1. C6H6 on Rh(100): r2SCAN+rVV10//rev-vdW-DF2 (remark: the same calculation in rev-vdW-DF2 missed its lab check on binding energies) harmonic free energy of adsorption at 10 Pa (200 °C) -2.12 eV, harmonic free energy of adsorption at 10 Pa (300 °C) -1.87 eV, harmonic free energy of adsorption at 10 Pa (400 °C) -1.61 eV
2. monoclinic hafnium dioxide (P21/c), (Lu_Hf + Ti_Hf) complex, net charge +1, spin quantum number 1, approx. C1 local symmetry: PBEsol on HSE06 geometries net spin on all the Hf atoms -0.07 electrons, net spin on all the Lu atoms 0.01 electrons, net spin on all the O atoms 2.08 electrons, net spin on all the Ti atoms -0.03 electrons
3. bilayer of WSSe (Se-W-S from the bottom) on WSSe (S-W-Se from the bottom) with its upper layer shifted 1/6 of the cell's long diagonal from AbA AbA stacking, under a vertical pressure of 2 GPa, sites lettered from the bottom, anions in capitals, AbA BcB is at 1/3: r2SCAN+rVV10 (remark: not checked against measurements) energy (enthalpy) relative to AbA BcB stacking 72.88 meV per unit cell, interlayer spacing between the facing atomic planes 3.406 Å, electrostatic potential step (vacuum above minus below) -10.9 mV
4. In-Ga-Zn oxide (amorphous, 2:1:3 metal atomic ratio), O atom (bonded to 1 Ga and 3 Zn; 2.59 Å from the defect) at an O vacancy holding one H (charge -1; as H on metal; the missing O was bonded to 1 In and 2 Zn; nearest metals Zn at 1.2 Å, In at 1.8 Å, Zn at 2.0 Å, Zn at 3.2 Å and Zn at 3.3 Å): r²SCAN (remark: not checked against measurements; a learned potential made the glass; it may ionize in a larger cell; metals trap two of the electrons, and in HSE06 such forms are almost never as stable as charge +1; without the cell's charged background, about 0.2 eV higher per unit of positive charge; with the core hole its sign may differ) initial-state O 1s binding-energy shift (relative to its element's mean in the defect-free film) 0.54 eV, initial-state O 1s binding-energy shift (relative to the same atom without the defect) 0.03 eV
5. clean (10-10) facet of AlN, ordered monolayer of the amine C12H27N (R-NH2 → RNH2*, R = dodecyl), grafting density 4.32 molecules/nm², 2 per simulation cell: rev-vdW-DF2 (remark: protons moved, so the layer isn't quite the equation's product) number of gauche bonds in the tails 0 per cell, mean number of bonds to the surface 1 per molecule, mean bond length from the molecule's N to the surface's Al 1.85 Å
6. sinoite (disilicon dinitride oxide), Co_Si, charge 0, spin 5/2, about C1 symmetry, nucleus: Si with 1 O at 1.60 Å and 3 N at 1.72 to 1.73 Å, 3.21 Å from the atom with the most spin: r2SCAN on HSE06 geometries (remark: the isotropic part lacks core polarization) isotropic ²⁹Si hyperfine coupling a -3.88 MHz, axial ²⁹Si hyperfine coupling b (A∥ = a + 2b) -0.90 MHz
7. a 6-atom Rh cluster on Si(111), with one CH3 on each top Si atom, lowest form found, unreacted with the surface: HSE06+D3(BJ)//r2SCAN+rVV10 (remark: the same calculation in r2SCAN+rVV10 missed its lab check; may include a change of the surface itself; an atom lies within the surface; the lowest form lies wholly beneath the top layer; the flat form isn't level) binding energy per atom against isolated adatoms (positive if bound) 1.06 eV
8. added fluorine atom in amorphous Ta50C25N25, in one cell, at the highest saddle of the easiest endless path, with nearby atoms Ta 2.10, Ta 2.19, Ta 2.24, C 2.36, Ta 2.40, Ta 2.57 Å away, without zero-point energy: RPBE on rescaled r2SCAN geometries (remark: not checked against measurements; the glass itself settled at a site, which makes this unsure; a most stable site has a host atom moved to another place, and a lower one may have been missed; for H in metallic glasses such barriers are mostly above the measured ones; a learned potential made the glass) activation energy of diffusion 2.46 eV
9. amorphous-phase InGaZnO4, O atom (bonded to 3 Ga and 1 Zn; 2.43 Å from the defect) at an O vacancy holding one H (charge -1; as H on metal; the missing O was bonded to 2 In and 1 Zn; nearest metals In at 1.8 Å, In at 1.9 Å, Zn at 2.2 Å, Ga at 2.8 Å and Ga at 3.0 Å): r²SCAN (remark: not checked against measurements; a learned potential made the glass; the structure isn't a minimum in HSE06; it may ionize in a larger cell; metals trap two of the electrons, and in HSE06 such forms are almost never as stable as charge +1; without the cell's charged background, about 0.2 eV higher per unit of positive charge; with the core hole its sign may differ) initial-state O 1s binding-energy shift (relative to its element's mean in the defect-free film) 0.26 eV, initial-state O 1s binding-energy shift (relative to the same atom without the defect) -0.35 eV
10. rutile GeO2 (P42/mnm) with a 4.17% Si fraction on the Ge sublattice (1.5×10²¹ cm⁻³), periodic neutral impurities, r2SCAN lattice of the undoped host, spin-orbit coupling neglected: TASK on r2SCAN geometries (remark: the same calculation in HSE06 missed its lab check) calculated change in the band gap on doping (between the host-like band edges) 0.003 eV
11. pre-reaction complex of the gas-phase protolysis InCl3 + HN(CH3)2 → In(N(CH3)2)Cl2 + HCl, in the singlet electronic state: ωB97X-D3(BJ) H-Cl distance (bond that the reaction forms) 3.53 Å, H-Cl Mayer bond order (bond that the reaction forms) 0.00
12. CH3C(CH3)N* → CH3C(CH2)N* + H* step on the (101) face of Al/Cu-terminated θ-CuAl2: rev-vdW-DF2 C-H distance in the transition state (breaking bond) 1.73 Å, magnitude of the transition state's imaginary frequency (rigid slab) 724 cm-1, net Bader charge on the adsorbate in the transition state -1.73 e, zero-point correction to the forward barrier -0.19 eV
13. Ru(0001), with a quarter layer of O in hcp hollows (2×2), C atom (bonded to 3 C and N; one of 2 alike) of intact adsorbed Mo(NtBu)2(NMe2)2, coverage 0.57 per nm²: r2SCAN on r2SCAN+rVV10 geometries Bader charge of C (ground state) 0.35 e, Bader charge of C (with the core hole, counting its charge) -0.69 e, adsorbate's gain of Bader electrons with the core hole (which overstates the charge transfer) 0.65, range of the initial-state C 1s shifts over the like atoms (highest less lowest) 0.25 eV
14. vitreous HfAl2O5, reaction Hf-O + H2 → Hf-H + H-O of one molecule with one Hf-O bond, at one 2.09 Å bond chosen for a low-lying TS, where the attacked Hf has 6 O neighbors and the leaving O has 2 Al and 1 Hf, at 99° and 111° to the bond: r2SCAN+rVV10 (remark: a learned potential made the glass; other bonds change too; the attacked bond doesn't fully break) zero-point correction to the reaction energy (from the free gas and the empty glass) 0.28 eV
15. tungsten thermal ALD on the W(110) surface by alternating WCl5 and CH3CH(CH3)OH pulses, doses: 10 Pa for 2 s then 100 Pa for 10 s, with 5 s purges: a mean-field microkinetic model on rev-vdW-DF2 (worse than guessing on published processes) (remark: this model missed its lab check; no growth of W; that may be false, as this functional puts deposition too far uphill) net W growth per cycle (100 °C) 0.00 atoms/nm², net W growth per cycle (300 °C) 0.00 atoms/nm², net W growth per cycle (400 °C) 0.00 atoms/nm²
16. amorphous In-Ga oxide (In:Ga = 2:1), In atom (bonded to 6 O; 3.51 Å from the defect) at an O vacancy (charge +2; the missing O was bonded to 2 In and 1 Ga; nearest metals In at 2.2 Å, In at 2.2 Å, Ga at 2.9 Å, In at 3.1 Å and Ga at 3.2 Å): r²SCAN (remark: such values missed their lab check, which had only other elements; a learned potential made the glass) quadrupole coupling C_Q of ¹¹⁵In 150 MHz, field-gradient asymmetry η 0.50
17. isolated manganese adatom on the (111) surface of iridium subjected to 1.5% tensile biaxial strain: GGA-PBEsol (remark: not checked against measurements) hopping diffusion barrier in the easiest direction 0.238 eV
18. Al2O3/GaN(0001) with N_O near the interface, depth 1.1 Å in the amorphous Al2O3 from interface 1 (Ga-polar (0001) GaN/a-Al2O3), site with 2 Al and 1 Ga neighbours: TASK (remark: one site in one model; one charge is only metastable; the glass itself may hold the carrier; includes a wider rearrangement of the stack; not converged with the cell's size; its depth differs with its charge; the same calculation in HSE06 missed its lab check) transition level above valence band of GaN (+3/+2) -0.55 eV
19. gaseous silicon tetrachloride (SiCl4), Cl atom (bonded to Si; one of 4 alike), isolated molecule: CCSD(T) with a fixed core hole on r2SCAN+rVV10 geometries core-level Cl 2p3/2 binding-energy shift (relative to Cl bonded to H in gaseous HCl) -0.59 eV
20. Cl-covered Ge(001)-2×1, reaction SiH2(g) + Cl* → SiH2Cl* (insertion in a surface bond) at a surface Sn atom next to Ge, 2.56 nm² cell: transition-state theory on rev-vdW-DF2//r2SCAN+rVV10 (remark: not checked against measurements; a lower path may exist) log10 of the rate constant of crossing the barrier in s⁻¹ (from the adsorbed state, 300 °C) 10.2, log10 of the rate constant of crossing the barrier in s⁻¹ (from the adsorbed state, 400 °C) 10.5, log10 of the rate constant of crossing the barrier in s⁻¹ (from the adsorbed state, 500 °C) 10.7
21. 5-fold site on the ScF3(100) surface, ligand transfer F* + AlCl(CH3)2 → CH3* + AlFCl(CH3), which hands CH3 to a top Sc atom (originally bonded to 5 F; already with 2 CH3 in place of as many F), surface unit cell of 1.62 nm²: r2SCAN+rVV10 Bader charge of the reacting F atom at the transition state -0.86 e, Bader charge of the reacting Al atom at the transition state 2.48 e, Bader charge of the reacting C atom at the transition state -0.50 e
22. monoclinic zirconium oxide (P21/c), Tc_Zr, charge 0, spin 3/2, about C1 symmetry, nucleus: Zr with 7 O at 2.06 to 2.29 Å, 3.36 Å from the atom with the most spin: r2SCAN on HSE06 geometries (remark: not checked against measurements) quadrupole coupling eQVzz/h of ⁹¹Zr -27.0 MHz
23. gas-phase ligand exchange SnCl2 + Si(CH3)3(N(CH3)2) → Sn(N(CH3)2)Cl + SiCl(CH3)3: ωB97X-D3(BJ) Sn-N distance (new bond in the first product) 2.01 Å, Sn-N Mayer bond order (new bond in the first product) 1.04, Hirshfeld charge on the Sn in the first product 0.40 e, Si-Cl distance (new bond in the second product) 2.08 Å, Si-Cl Mayer bond order (new bond in the second product) 1.09, Hirshfeld charge on the Si in the second product 0.39 e
24. 4H-carborundum, (O_C + Si_C) complex, 4H polytype, charge +1, spin 1/2, on the hexagonal site of C and the quasi-cubic site of C, about Cs symmetry, nucleus: O with 3 Si at 1.78 to 1.81 Å, part of the defect, 2.7 Å from the atom with the most spin: PBEsol on HSE06 geometries (remark: this charge is never the stable one) isotropic ¹⁷O hyperfine coupling a -143 MHz, axial ¹⁷O hyperfine coupling b (A∥ = a + 2b) -7.64 MHz, quadrupole coupling eQVzz/h of ¹⁷O 5.94 MHz, net spin on the atom (in its Voronoi cell) 0.096 electrons